First-principles data

compound  space group  system  theory  energy of formation [eV]
SnBa$_{3}$S$_{5}$  I4/mcm, #140  neutral sulfur vacancy defect (6-fold site), 36-atom cell, μ$_{i}$ = μ$_{i}$(pure element)  DFT (PBEsol)  1.14
Nb$_{2}$Li$_{16}$N$_{8}$O  R$\bar{3}$, #148  neutral copper interstitial, 27-atom cell, μ$_{i}$ = μ$_{i}$(pure element)  DFT (PBE)  3.88